Calculated properties

Compound; Symmetry; experimental value; Functional; Heat of formation [eV/atom]
Y6WO12; No. 148; formation enthalpy -6694 kJ/mol; r2SCAN+D3(BJ); -3.7